Computed values

## Cu2Au3Zr3 (space group No. 189), Sc_Zr, substitution level 1/9
DFT-PBEsol results
density of states within about 0.4 eV of the Fermi energy: 0.866 states/eV per atom

## TiY5N6(010) (space group No. 12), 5.0-Å-thick slab
DFT-r2SCAN results
E_surf: 2.42 J/m2